Computed values

transition-state theory on HSE06-D3(BJ)//r2SCAN+rVV10 run on dried amorphous SiO2 with 1.4 × 10¹⁴ free OH/cm² and strained, exposed surface Si, reaction PH2(tBu) → PH(tBu)* + H* (opening one of the surface's Si-O bonds; PH2(tBu) = (tert-butyl)phosphine), 1.45 nm² cell, gas at 10 Pa (remark: r2SCAN+rVV10 missed its lab check on sticking probabilities; one patch of a glass that a learned potential made; the product can fall back, so it assumes a further step that takes 1 s; the slab has a lower form; with estimated vibrations) finished: lg(r_net / s⁻¹) per site, competing pathways excluded, T = 150 °C = -4.6, lg(r_net / s⁻¹) per site, competing pathways excluded, T = 250 °C = -4.9, lg(r_net / s⁻¹) per site, competing pathways excluded, T = 350 °C = -6.2, lg(r_net / s⁻¹) per site, competing pathways excluded, T = 450 °C = -7.1
transition-state theory on r2SCAN+rVV10 run on bare a-Al2O3, reaction O-[C4H12NSi]* + MoO2Cl2 → O-MoOCl2(O[C4H12NSi])* at a full inhibitor layer of (dimethylamino)trimethylsilane (bound by SiMe3(NMe2) → SiC4H12N* + CH3*; 0.9 per nm²), 1.11 nm² cell, gas at 10 Pa (remark: not checked against measurements; an unconfirmed saddle; one patch of a glass that a learned potential made; the product can fall back, so it assumes a further step that takes 1 s; with estimated vibrations) finished: lg(r_net / s⁻¹) per site, competing pathways excluded, T = 250 °C = -13.6, lg(r_net / s⁻¹) per site, competing pathways excluded, T = 400 °C = -9.6, lg(r_net / s⁻¹) per site, competing pathways excluded, T = 550 °C = -9.8
transition-state theory on HSE06-D3(BJ)//r2SCAN+rVV10 run on a-Si3N4 with 4.3 NH2/nm² and 4.3 NH/nm², reaction RuO4 → RuO4* (in which the surface's Si-N bond parts) at a full inhibitor layer of hexafluoroacetylacetone (enol) (bound by Hhfac + NH2* → C5HO2F6* + NH3; 1.7 per nm²), 1.16 nm² cell, gas at 10 Pa (remark: not checked against measurements; a structure isn't fully relaxed; from a constrained structure, not a true saddle; its edge-sharing tetrahedra may be unusually reactive; one patch of a glass that a learned potential made; the final products' energy is unknown; the slab has a lower form; with estimated vibrations) finished: lg(r_net / s⁻¹) per site, competing pathways excluded, T = 150 °C = -24.3, lg(r_net / s⁻¹) per site, competing pathways excluded, T = 250 °C = -19.5, lg(r_net / s⁻¹) per site, competing pathways excluded, T = 350 °C = -16.2
transition-state theory on ωB97M-V//r2SCAN+rVV10 run on amorphous HfO2 with 6.7 OH per 100 Å² of surface, reaction AcOH → OAc* + H* (by O-H scission; AcOH = acetic acid), 1.19 nm² cell, gas at 10 Pa (remark: r2SCAN+rVV10 missed its lab check on sticking probabilities; no saddle was found; one patch of a glass that a learned potential made; other bonds change too; the product can fall back, so it assumes a further step that takes 1 s) finished: lg(r_net / s⁻¹) per site, competing pathways excluded, T = 150 °C = 3.7, lg(r_net / s⁻¹) per site, competing pathways excluded, T = 250 °C = 0.4, lg(r_net / s⁻¹) per site, competing pathways excluded, T = 350 °C = -1.8, lg(r_net / s⁻¹) per site, competing pathways excluded, T = 450 °C = -3.3
transition-state theory on rev-vdW-DF2//r2SCAN+rVV10 run on clean (0001) surface of ruthenium, reaction HfCl4 → HfCl4* (between the inhibitors) at a full inhibitor layer of ethanol (bound by EtOH → C2H5O* + ½ H2; 5.7 per nm²), 1.57 nm² cell, gas at 10 Pa (remark: not checked against measurements; from a constrained structure, not a true saddle; the inhibitors move aside, over an unknown barrier; the top may be a constrained point on the way into the layer; with estimated vibrations) finished: lg(r_net / s⁻¹) per site, competing pathways excluded, T = 150 °C = -1.7, lg(r_net / s⁻¹) per site, competing pathways excluded, T = 250 °C = -1.5, lg(r_net / s⁻¹) per site, competing pathways excluded, T = 350 °C = -1.4
transition-state theory on r2SCAN+rVV10 run on bare Pt(111), reaction [C2H3O2]* + MoCl5 → Cl* + [C2H3O2]MoCl4* at a full inhibitor layer of acetic acid (bound by AcOH → C2H3O2* + ½ H2; 7.2 per nm²), 1.67 nm² cell, gas at 10 Pa (remark: not checked against measurements; a product has no bond to the surface, and might desorb; an unconfirmed saddle; each molecule is taken to wait as the bound ion; the adsorbed precursor is ionized, so this holds only at about one per cell; with estimated vibrations) finished: lg(r_net / s⁻¹) per site, competing pathways excluded, T = 250 °C = -16.5, lg(r_net / s⁻¹) per site, competing pathways excluded, T = 400 °C = -12.5, lg(r_net / s⁻¹) per site, competing pathways excluded, T = 550 °C = -10.4
transition-state theory on optB88-vdW//r2SCAN+rVV10 run on clean (111) surface of copper, reaction Ru(tmm)(CO)3 → Ru(CO)3* + tmm* (Ru(tmm)(CO)3 = tricarbonyl(trimethylenemethane)ruthenium) at a full inhibitor layer of butylphosphonic acid (bound by BuPO3H2 → PC4H10O3* + ½ H2; 5.4 per nm²), 1.48 nm² cell, gas at 10 Pa (remark: not checked against measurements; a surface atom is drawn up, over an unknown barrier; from a constrained structure, not a true saddle; its electronic state is in doubt; the final products' energy is unknown; with estimated vibrations) finished: lg(r_net / s⁻¹) per site, competing pathways excluded, T = 150 °C = -30.6, lg(r_net / s⁻¹) per site, competing pathways excluded, T = 250 °C = -24.9, lg(r_net / s⁻¹) per site, competing pathways excluded, T = 350 °C = -20.9
transition-state theory on r2SCAN+rVV10 run on disordered RuO2 layer on Ru(0001), with 3.8 OH per nm² (a model of ruthenium's native oxide), reaction O-[C3H9Si]* + MoCl5 → O-MoCl4* + [C3H9Si]Cl at a full inhibitor layer of (dimethylamino)trimethylsilane (bound by SiMe3(NMe2) + H* → SiC3H9* + C2H7N; 2.5 per nm²), less one molecule per cell,, 1.57 nm² cell, gas at 10 Pa (remark: not checked against measurements; a surface atom is drawn up, over an unknown barrier; an unconfirmed saddle; its electronic state is in doubt; one patch of a glass that a learned potential made; other bonds change too; with estimated vibrations) finished: lg(r_net / s⁻¹) per site, competing pathways excluded, T = 250 °C = -9.4, lg(r_net / s⁻¹) per site, competing pathways excluded, T = 400 °C = -7.7, lg(r_net / s⁻¹) per site, competing pathways excluded, T = 550 °C = -6.6
transition-state theory on ωB97M-V//r2SCAN+rVV10 run on amorphous Ta2O5 with 4.7 OH per 100 Å² of surface, reaction [C2H5O]* + Ru(tmm)(CO)3 → [C2H5O]Ru(tmm)(CO)2* + CO (Ru(tmm)(CO)3 = tricarbonyl(trimethylenemethane)ruthenium) at a full inhibitor layer of ethanol (bound by EtOH + OH* → C2H5O* + H2O; 4.7 per nm²), less one molecule per cell,, 1.27 nm² cell, gas at 10 Pa (remark: not checked against measurements; an unconfirmed saddle; one patch of a glass that a learned potential made; the slab has a lower form; with estimated vibrations) finished: lg(r_net / s⁻¹) per site, competing pathways excluded, T = 150 °C = -13.3, lg(r_net / s⁻¹) per site, competing pathways excluded, T = 250 °C = -11.0, lg(r_net / s⁻¹) per site, competing pathways excluded, T = 350 °C = -9.5
transition-state theory on rev-vdW-DF2//r2SCAN+rVV10 run on bare TiN(100) surface, reaction [C4H10O3P]* + Ru(chd)(CO)3 → [C4H10O3P]Ru(chd)(CO)2* + CO (Ru(chd)(CO)3 = tricarbonyl(1,3-cyclohexadiene)ruthenium) at a full inhibitor layer of butylphosphonic acid (bound by BuPO3H2 → PC4H10O3* + ½ H2; 5.6 per nm²), less one molecule per cell,, 1.78 nm² cell, gas at 10 Pa (remark: not checked against measurements; from a constrained structure, not a true saddle; the final products' energy is unknown; with estimated vibrations) finished: lg(r_net / s⁻¹) per site, competing pathways excluded, T = 150 °C = -52.8, lg(r_net / s⁻¹) per site, competing pathways excluded, T = 250 °C = -43.3, lg(r_net / s⁻¹) per site, competing pathways excluded, T = 350 °C = -36.8
transition-state theory on optB88-vdW//r2SCAN+rVV10 run on bare W(110), reaction AlMe2(OiPr) → AlMe(OiPr)* + Me* (AlMe2(OiPr) = isopropoxodimethylaluminium) at a full inhibitor layer of butanethiol (bound by BuSH → C4H9* + S* + ½ H2; 2.7 per nm²), 1.48 nm² cell, gas at 10 Pa (remark: not checked against measurements; from a constrained structure, not a true saddle; the inhibitors move aside, over an unknown barrier; the product can fall back, so it assumes a further step that takes 1 s; the top may be a constrained point on the way into the layer; with estimated vibrations) finished: lg(r_net / s⁻¹) per site, competing pathways excluded, T = 150 °C = -4.8, lg(r_net / s⁻¹) per site, competing pathways excluded, T = 250 °C = -6.9, lg(r_net / s⁻¹) per site, competing pathways excluded, T = 350 °C = -8.3
transition-state theory on optB88-vdW//r2SCAN+rVV10 run on OH-covered Cu2O(100) (5.6 bridging OH per nm²), a model for native Cu oxide, reaction Ru(tmm)(CO)3 → Ru(tmm)(CO)2* + CO (Ru(tmm)(CO)3 = tricarbonyl(trimethylenemethane)ruthenium) at a full inhibitor layer of acetic acid (bound by AcOH + OH* → C2H3O2* + H2O; 5.6 per nm²), 1.43 nm² cell, gas at 10 Pa (remark: not checked against measurements; a surface atom is drawn up, over an unknown barrier; from a constrained structure, not a true saddle; its electronic state is in doubt; the final products' energy is unknown; with estimated vibrations) finished: lg(r_net / s⁻¹) per site, competing pathways excluded, T = 150 °C = -46.2, lg(r_net / s⁻¹) per site, competing pathways excluded, T = 250 °C = -37.6, lg(r_net / s⁻¹) per site, competing pathways excluded, T = 350 °C = -31.8
transition-state theory on r2SCAN+rVV10 run on amorphous TiO2 with 4.1 OH per 100 Å² of surface, reaction O-H* + Ru(tmm)(CO)3 → O-Ru(CO)3(tmm·H)* (Ru(tmm)(CO)3 = tricarbonyl(trimethylenemethane)ruthenium) at a full inhibitor layer of aniline (bound by aniline + OH* → C6H6N* + H2O; 2.7 per nm²), less one molecule per cell,, 1.46 nm² cell, gas at 10 Pa (remark: not checked against measurements; an unconfirmed saddle; one patch of a glass that a learned potential made; the product can fall back, so it assumes a further step that takes 1 s; with estimated vibrations) finished: lg(r_net / s⁻¹) per site, competing pathways excluded, T = 150 °C = -4.9, lg(r_net / s⁻¹) per site, competing pathways excluded, T = 250 °C = -6.3, lg(r_net / s⁻¹) per site, competing pathways excluded, T = 350 °C = -7.6
transition-state theory on rev-vdW-DF2//r2SCAN+rVV10 run on AlN(0001) surface terminated by NH2 on three quarters of the top Al and by NH3 on the remaining quarter, reaction Mo(C6H6)2 → Mo(C6H6)* + C6H6, 1.00 nm² cell, gas at 10 Pa (remark: this method missed its lab check on sticking probabilities; a lower path may exist; a structure isn't fully relaxed; an upper limit; from a constrained structure, not a true saddle; the polar slab has an unscreened field; with estimated vibrations) finished: lg(r_net / s⁻¹) per site, competing pathways excluded, T = 150 °C = -19.5, lg(r_net / s⁻¹) per site, competing pathways excluded, T = 250 °C = -15.9, lg(r_net / s⁻¹) per site, competing pathways excluded, T = 350 °C = -13.3, lg(r_net / s⁻¹) per site, competing pathways excluded, T = 450 °C = -11.5
transition-state theory on optB88-vdW//r2SCAN+rVV10 run on amorphous Si2N2O with surface coverages of 1.7 nm⁻² for NH2, 3.4 nm⁻² for OH and 3.4 nm⁻² for NH, reaction Ru(tmm)(CO)3 → RuC7H6O3* (in which the surface's Si-N bond parts; Ru(tmm)(CO)3 = tricarbonyl(trimethylenemethane)ruthenium), 1.18 nm² cell, gas at 10 Pa (remark: r2SCAN+rVV10 missed its lab check on sticking probabilities; its edge-sharing tetrahedra may be unusually reactive; one patch of a glass that a learned potential made; the slab has a lower form; with estimated vibrations) finished: lg(r_net / s⁻¹) per site, competing pathways excluded, T = 150 °C = -16.6, lg(r_net / s⁻¹) per site, competing pathways excluded, T = 250 °C = -13.6, lg(r_net / s⁻¹) per site, competing pathways excluded, T = 350 °C = -11.5, lg(r_net / s⁻¹) per site, competing pathways excluded, T = 450 °C = -10.2
transition-state theory on ωB97M-V//r2SCAN+rVV10 run on hydroxylated m-ZrO2(-111) slab carrying 4.5 bridging OH per nm², reaction [C2H5O]* + MoO2Cl2 → Cl* + [C2H5O]MoO2Cl at a full inhibitor layer of ethanol (bound by EtOH + OH* → C2H5O* + H2O; 4.5 per nm²), less one molecule per cell,, 1.33 nm² cell, gas at 10 Pa (remark: not checked against measurements; no saddle was found; the products lie above the transition state; with estimated vibrations) finished: lg(r_net / s⁻¹) per site, competing pathways excluded, T = 250 °C = 0.7, lg(r_net / s⁻¹) per site, competing pathways excluded, T = 400 °C = 4.1, lg(r_net / s⁻¹) per site, competing pathways excluded, T = 550 °C = 4.1
transition-state theory on r2SCAN+rVV10 run on bare C54-TiSi2(001), reaction Hf(NMe2)4 → C8H23HfN4* + H* (by C-H scission; Hf(NMe2)4 = tetrakis(dimethylamido)hafnium) at a full inhibitor layer of trimethoxy(propyl)silane (bound by Si(nPr)(OMe)3 → SiC5H13O2* + CH3O*; 1.3 per nm²), 1.57 nm² cell, gas at 10 Pa (remark: not checked against measurements; an unconfirmed saddle; assumes that the H is carried off; the slab has a lower form; with estimated vibrations) finished: lg(r_net / s⁻¹) per site, competing pathways excluded, T = 150 °C = -8.9, lg(r_net / s⁻¹) per site, competing pathways excluded, T = 250 °C = -8.6, lg(r_net / s⁻¹) per site, competing pathways excluded, T = 350 °C = -8.3
transition-state theory on rev-vdW-DF2//r2SCAN+rVV10 run on clean (110) surface of molybdenum, reaction [C2H5O]* + Mo(CO)6 → [C2H5O]Mo(CO)5* + CO at a full inhibitor layer of ethanol (bound by EtOH → C2H5O* + ½ H2; 5.9 per nm²), less one molecule per cell,, 1.54 nm² cell, gas at 10 Pa (remark: not checked against measurements; a structure isn't fully relaxed; an upper limit; from a constrained structure, not a true saddle; other bonds change too; the final products' energy is unknown; the reference layer relaxed to a lower form; the true top may be higher; with estimated vibrations) finished: lg(r_net / s⁻¹) per site, competing pathways excluded, T = 150 °C = -36.2, lg(r_net / s⁻¹) per site, competing pathways excluded, T = 250 °C = -26.8, lg(r_net / s⁻¹) per site, competing pathways excluded, T = 350 °C = -20.4
transition-state theory on r2SCAN+rVV10 run on amorphous InGaZnO4 with 6.9 OH per 100 Å² of surface, reaction O-H* + Hf(NMe2)4 → O-Hf(NMe2)3* + HNMe2 (Hf(NMe2)4 = tetrakis(dimethylamido)hafnium) at a full inhibitor layer of aniline (bound by aniline + OH* → C6H6N* + H2O; 4.3 per nm²), 1.16 nm² cell, gas at 10 Pa (remark: not checked against measurements; a higher saddle may lie on the way; may be too low, as electrons probably enter the slab's coarsely sampled conduction band; one patch of a glass that a learned potential made; the slab has a lower form; with estimated vibrations) finished: lg(r_net / s⁻¹) per site, competing pathways excluded, T = 150 °C = -41.7, lg(r_net / s⁻¹) per site, competing pathways excluded, T = 250 °C = -34.8, lg(r_net / s⁻¹) per site, competing pathways excluded, T = 350 °C = -30.1
transition-state theory on r2SCAN+rVV10 run on amorphous WO3 with 4.1 OH per nm² (a model of tungsten's native oxide), reaction O-H* + Ru(acac)2(CO)2 → O-Ru(acac)(CO)2* + Hacac (Ru(acac)2(CO)2 = bis(acetylacetonato)dicarbonylruthenium), 1.46 nm² cell, gas at 10 Pa (remark: this method missed its lab check on sticking probabilities; a higher saddle may lie on the way; one patch of a glass that a learned potential made; the saddle covers only part of the step) finished: lg(r_net / s⁻¹) per site, competing pathways excluded, T = 150 °C = 0.2, lg(r_net / s⁻¹) per site, competing pathways excluded, T = 250 °C = -0.5, lg(r_net / s⁻¹) per site, competing pathways excluded, T = 350 °C = -0.9, lg(r_net / s⁻¹) per site, competing pathways excluded, T = 450 °C = -1.1